* Al4Hf3Pt2 (space group C2/m, no. 12): r²SCAN imaginary part of the interband dielectric function at 0.5 eV 55, imaginary part of the interband dielectric function at 0.75 eV 45, imaginary part of the interband dielectric function at 1 eV 29, imaginary part of the interband dielectric function at 1.25 eV 26, imaginary part of the interband dielectric function at 1.5 eV 23, imaginary part of the interband dielectric function at 2 eV 19
* C7H13FeNO9 (space group P-1): r²SCAN+U+rVV10 2p-projected electron count per N site in the occupied bands 3.3, occupied N 2p band centre relative to the VBM -5.50 eV, 1s-projected electron count per H site in the occupied bands 0.4, occupied H 1s band centre relative to the VBM -8.03 eV, 3d-projected electron count per Fe site in the occupied bands 6.1, occupied Fe 3d band centre relative to the VBM -3.33 eV